Computed values

1. α-cristobalite SiO2(101) with a single-silanol density of 4.9 nm⁻², band of the skeletal bend at CH bonded to two C and Ru (mixed with the Ru-C stretch of C bonded to O and Ru; skeletal bend at Ru bonded to six C and O; the lower in wavenumber of 2 such; one mode per cell) at the reacting site after the step Ru(chd)(CO)3 → Ru(chd)(CO)2* + CO (chd = 1,3-cyclohexadiene), supercell cross-section 1.6 nm²: r²SCAN+rVV10 (remark: not checked against measurements; the product may have lower forms) IR intensity per cell with the field normal to the surface 0.3 km/mol